When FeGa [P4/mmm, no. 123] is calculated with r²SCAN with spin-orbit coupling, self-consistent, the self-consistent anisotropy constant K in r2SCAN is -2.82 MJ/m³ and the self-consistent anisotropy energy per magnetic atom in r2SCAN is -0.454 meV.

We ran r²SCAN with spin-orbit coupling, self-consistent on ZrCo3 [R-3m, no. 166] and found that its self-consistent anisotropy constant K in r2SCAN is 1.23 MJ/m³ and its self-consistent anisotropy energy per magnetic atom in r2SCAN is 0.137 meV.

When FeNi3 [I4/mmm, no. 139] is calculated with r²SCAN with spin-orbit coupling, self-consistent, the self-consistent anisotropy constant K in r2SCAN is -0.47 MJ/m³ and the self-consistent anisotropy energy per magnetic atom in r2SCAN is -0.032 meV.

We ran r²SCAN with spin-orbit coupling, self-consistent on Mn2SnSb [Pnma, no. 62] and found that its self-consistent anisotropy constant K in r2SCAN is 0.49 MJ/m³ and its self-consistent anisotropy energy per magnetic atom in r2SCAN is 0.128 meV.

We ran r²SCAN with spin-orbit coupling, self-consistent on FeIr [P-6m2] and found that its self-consistent anisotropy constant K in r2SCAN is 11.38 MJ/m³ and its self-consistent anisotropy energy per magnetic atom in r2SCAN is 1.881 meV.

We ran r²SCAN with spin-orbit coupling, self-consistent on Fe7OsPt8 [I4/mmm, no. 139] and found that its self-consistent anisotropy constant K in r2SCAN is 11.94 MJ/m³ and its self-consistent anisotropy energy per magnetic atom in r2SCAN is 2.388 meV.